Simulation summary

1. orthorhombic YNiIn₂ (space group Cmcm, No. 63), (0 0 1) surface plane, 7.3 Å film: mBEEF D(E) averaged from about 0.2 eV below to about 0.2 eV above EF 0.812 states/eV per atom
2. U2Fe2Sn (space group P4/mbm): PBEsol D(E) averaged from about 0.2 eV below to about 0.2 eV above EF 0.866 states/eV per atom
3. tetragonal VWFe₂ (space group P4/mmm, No. 123), (1 1 0) surface plane, 7.8 Å film: HSE06 D(E) averaged from about 0.2 eV below to about 0.2 eV above EF 0.617 states/eV per atom
4. tetragonal Sc₂HfCu (space group P4/mmm, No. 123): LDA D(E) averaged from about 0.2 eV below to about 0.2 eV above EF 1.105 states/eV per atom, mean Fermi velocity ⟨vF⟩ 2.691 10⁵ m/s